First-principles data

Within rev-vdW-DF2, the next CH₃ adsorbed on the (111) face of rhodium with an existing adlayer of 7.9 CH₃/nm² (cell cross-section 1.01 nm^2) (remark: the layer rearranges into a higher form than its reference, and a lower one may exist; the search may have missed a lower arrangement of the layer) is found to have a minimum adsorbate–surface C–Rh distance of 2.10 Å and a length of the longest C-H bond within the adsorbed species of 1.10 Å.
CH₃C(CH)O/RhAl(110) with mixed Al/Rh termination was studied in rev-vdW-DF2, where its minimum adsorbate–surface C–Rh distance equals 2.12 Å, its minimum adsorbate–surface C–Al distance equals 2.18 Å, its minimum adsorbate–surface O–Al distance equals 1.85 Å, its minimum adsorbate–surface O–Rh distance equals 2.38 Å, its carbon–hydrogen bond length in the adsorbate equals 1.10 Å and its longest C–C bond in the adsorbed species equals 1.50 Å.